Simulation summary

Calculations on the (100) surface of TiSi (Cmmm) (9.0 Å film) with r2SCAN+rVV10 yield a vacuum work function of 3.96 eV.
With PBEsol, we obtain for the (11-20) face of hafnium tungsten vanadium carbide (HfWVC3) (P3m1) (6.3 Å thick) a vacuum work function of 4.06 eV.
Calculations on the (010) face of palladium nickel silicide (PdNiSi2) (Pmn21) (10.9 Å thick) with LDA yield a vacuum work function of 4.84 eV.
With PBE, we obtain for monoclinic Nb6C5(110) (13.5 Å thick) a vacuum work function of 3.20 eV.
Calculations on the (110) face of titanium nitride (TiN) (17.8 Å thick) with PBEsol yield a vacuum work function of 3.19 eV. In experiments on TiN (Fm-3m), the work function is 3.9 eV (device electrode).
With PBE, we obtain for a film, in (010) orientation, of tantalum oxide (Ta2O5) (roughly 13 Å in thickness, outermost O sites occupied by Se) a vacuum work function of 4.33 eV.
With PBE, we obtain for the (001) face of Pt-Ni compound PtNi3 (C2/m) (8.5 Å thick) a vacuum work function of 5.23 eV.
With PBEsol, we obtain for the (11-20) surface of TiTaCN (R3m) (6.1 Å film) a vacuum work function of 3.91 eV.
Calculations on a (110) film of MnPtSb (about 11 Å thick) with PBE yield a vacuum work function of 4.55 eV.
Calculations on L21 CrCo2Si(110) (4.0 Å thick) with PBE yield a vacuum work function of 4.56 eV.
Calculations on the (001) face of clinosafflorite (CoAs2) (10.6 Å thick) with PBEsol yield a vacuum work function of 4.85 eV.
With PBE, we obtain for a Sb dopant on a W site (next to 6 Se) in a sheet of ordered WSe1.75S0.25 (with 8.33% antimony) (remark: doubtful) a vacuum work function of 4.90 eV.